Simulation summary

We ran DFT-PBE on Zn2CrGe2 (space group Imm2) and found that its density of states within about 0.2 eV of the Fermi energy is 0.331 states/eV per atom, its spin polarisation in the vicinity of the Fermi level is -26.90 % and its maximum local spin moment is 1.980 Bohr magnetons.

When IrCo (space group R-3m) is calculated with DFT-PBEsol (remark: not the ground state), the calculated density is 16.80 g/cm3, the mean nearest-neighbour distance is 2.566 Å, the lattice constant a is 2.633 Å and the Ir-site bond length averaged over the 12 nearest neighbours is 2.599 Å.

When Nb2GdRbO7 (space group P4/mmm) is calculated with PBE+U, the lattice constant a is 3.911 Å and the c-axis length is 11.28 Å.

When a sheet of MoSeTe is calculated with DFT-HSE06, the calculated lowest direct bandgap is 1.772 eV.

When ZnSnS2 (space group P4/mmm) is calculated with DFT-PBEsol (remark: doubtful), the average vF is 7.853 10⁵ m/s.

When InAuSi (space group I4mm) is calculated with PW91, the ΔHf is 0.20 eV atom⁻¹.

When gamma-BeLi2SiO4 (under biaxial strain of -1% in the (001) plane) is calculated with DFT-PBEsol, the effective mass of electrons is 0.57 m₀.

When AlAgSb4O12 (space group P2/m) is calculated with SevenNet-l3i5 (machine-learned potential), the ΔHf is -1.37 eV atom⁻¹.

When Ti4CN (space group I-4m2) (under biaxial strain of +1% in the (001) plane) is calculated with DFT-PBEsol, the perpendicular strain ε⊥ along the (001) normal is -0.565 %.

We ran SevenNet-0 (machine-learned potential) on GaSc3O6 (space group R3) and found that its mean atomic volume is 11.5 Å³ per atom.

We ran DFT-PBE on cubic NaCs2SbCl6 and found that its mean atomic volume is 32.8 Å³ per atom.

We ran DFT-PBEsol on NiFeRu2 (space group C2/m) (under biaxial strain of +2.4% in the (001) plane) and found that its mean atomic volume is 12.5 Å³ per atom.